Formula & Space group & System & Method & Remark & Result \\
\hline
rhombohedral I2 Pm2 Tl1 & No. 166 & - & rev-vdW-DF2 & - & energy of formation -0.97 eV/atom \\
orthorhombic Ac2 Cs1 Cu1 S3 Te1 & No. 63 & - & HSE06 hybrid DFT & - & theoretical band gap 2.50 eV \\
tetragonal Lu1 Mg1 Pd2 & No. 123 & - & r2SCAN meta-GGA & - & width of the hyperbolic range of photon energy 0.00 eV; chroma C* 13; lightness L* 80; redness a* 6; yellowness b* 11; least plasma energy over polarisations 4.42 eV \\
tetragonal Cu1 Li1 Se1 & No. 129 & - & HSE06 hybrid DFT & - & net moment 0.00 μB/atom \\
rhombohedral Ta6 Ti1 W1 & No. 160 & - & anisotropic Eliashberg theory in PBEsol & - & superconducting temperature by anisotropic Eliashberg theory 7.9 K \\
trigonal Cd1 Sn4 Te5 & No. 156 & - & r2SCAN+rVV10 & - & lowest optical vibration at Γ 20 cm⁻¹; highest vibration at Γ, with the longitudinal shift 173 cm⁻¹ \\
calcium-intercalated graphite (CaC6) & - & - & r2SCAN meta-GGA & - & phonon-limited resistivity at 300 K along the best direction 13.41 μΩ cm; ratio of the highest to the lowest resistivity by direction 4.41; phonon-limited resistivity at 77 K by Ziman's formula in r2SCAN 2.35 μΩ cm; rise of the phonon-limited resistivity with temperature at 300 K in r2SCAN 0.44 % per K; Drude lifetime of the electrons at 300 K in r2SCAN 7.3 fs; plasma energy in r2SCAN 6.09 eV \\
rhombohedral Ba2 Pd1 & No. 166 & - & r2SCAN meta-GGA & - & phonon-limited resistivity at 300 K along the best direction 25.16 μΩ cm; ratio of the highest to the lowest resistivity by direction 1.19; phonon-limited resistivity at 77 K by Ziman's formula in r2SCAN 6.24 μΩ cm; rise of the phonon-limited resistivity with temperature at 300 K in r2SCAN 0.338 % per K; Drude lifetime of the electrons at 300 K in r2SCAN 32.8 fs; plasma energy in r2SCAN 2.37 eV \\
monoclinic Bi1 Mg2 Na3 O6 & No. 12 & - & r2SCAN meta-GGA & - & volume 11.5 Å³/atom \\
Ga5SbP4 & Imm2 & - & HSE06 hybrid DFT & - & volume 21.9 Å³/atom \\
triclinic I10 Ru1 Y6 & No. 2 & - & r2SCAN+rVV10 & - & largest atomic moment 0.19 μB; magnetisation 0.00 T; lead of parallel spins over the best other order -2.7 meV per magnetic atom \\
tetragonal Co1 Ge1 Mg1 & No. 129 & - & r2SCAN+rVV10 & the magnetic order is undecided & largest atomic moment 0.23 μB; magnetisation 0.00 T; size of the spin polarisation at Fermi level 0.0 %; lead of parallel spins over the best other order 0.0 meV per magnetic atom \\
rhombohedral Mn1 Ni1 O6 Sc2 & No. 146 & - & r2SCAN+U & - & density 4.74 g/cm³; energy above competing phases 42 meV/atom \\
Rb2Ti2O5 & C2/m & - & HSE06 hybrid DFT & - & theoretical least direct gap 5.15 eV \\
trigonal Hf1 Li2 Sb2 & No. 164 & temperature: 300, grain: 50 & Boltzmann equation in PET-MAD, on a structure that the potential relaxed and DFT didn't & - & mean lattice thermal conductivity at 300 K by the Boltzmann equation in a learned potential 3.63 W/(m K); lattice thermal conductivity in its best direction at 300 K by the Boltzmann equation in a learned potential 3.71 W/(m K); lattice thermal conductivity in its worst direction at 300 K by the Boltzmann equation in a learned potential 3.47 W/(m K); ratio of the best direction's lattice thermal conductivity to the worst's at 300 K by the Boltzmann equation in a learned potential 1.07; mean lattice thermal conductivity with one isotope of each element at 300 K by the Boltzmann equation in a learned potential 3.68 W/(m K); mean width of the phonons, as a share of their frequency, at 300 K by the Boltzmann equation in a learned potential 1.3 % \\
Na4BiH & Cmc21 & - & r2SCAN meta-GGA & - & energy of formation -0.41 eV/atom \\
layered antiperovskite Na4OI2 & - & - & r2SCAN meta-GGA & - & electronic permittivity 3.21; lowest optical vibration 55 cm⁻¹; highest vibration at Γ, with the longitudinal shift 425 cm⁻¹; frequency of Na in step with its own copies 176 cm⁻¹ \\
MgMnI6 & R3 & - & r2SCAN+rVV10 & - & largest atomic moment 3.57 μB; magnetisation 0.12 T; lead of parallel spins over the best other order 8 meV per magnetic atom \\
orthorhombic Ho1 Na1 O6 Ti2 & No. 31 & - & r2SCAN meta-GGA & 4f moments left out & net moment 0.00 μB/atom \\
NbS2Br2 & C2/m & - & r2SCAN meta-GGA & - & electronic permittivity by r2SCAN 5.33 \\
triclinic F2 Mo1 O3 Sn1 & No. 1 & - & r2SCAN meta-GGA & - & net moment 0.00 μB/atom \\
orthorhombic Cu1 H1 S1 & No. 62 & - & r2SCAN+D4 & - & net moment 0.00 μB/atom \\
hexagonal B1 Nb2 Si3 Zr3 & No. 193 & - & r2SCAN meta-GGA & - & net moment 0.00 μB/atom \\
hexagonal Ga5 Pd1 Sr3 & No. 189 & - & r2SCAN meta-GGA & - & energy of formation -0.60 eV/atom \\
monoclinic Ga2 Pt1 Rh1 & No. 4 & - & r2SCAN meta-GGA & - & theoretical band gap 0.00 eV \\
monoclinic B1 Cu1 O2 & No. 9 & - & HSE06 hybrid DFT & - & net moment 0.00 μB/atom \\
rhombohedral Bi4 Po3 & No. 166 & - & HSE06 hybrid DFT & - & theoretical band gap 0.00 eV \\
NbSiSb & P4/nmm & - & phonons alone in r2SCAN, at 300 K & - & mean free path of electrons at 300 K in r2SCAN 24.9 nm \\
tetragonal Cu1 Hg5 Mg3 & No. 107 & - & r2SCAN meta-GGA & - & net moment 0.00 μB/atom \\
PtO & P42/mmc & - & r2SCAN, harmonic & - & ratio of the lowest phonon gap's upper edge to its lower by r2SCAN (1 if there is no gap) 1.93; highest phonon by r2SCAN 670 cm⁻¹; lowest optical phonon at Γ (negative if imaginary) by r2SCAN 136 cm⁻¹ \\
LiPO2F2 & C2/m & - & r2SCAN meta-GGA & - & volume 14.9 Å³/atom \\
Ruddlesden-Popper dibarium stannate & No. 139 & - & HSE06 hybrid DFT & - & theoretical band gap 4.46 eV \\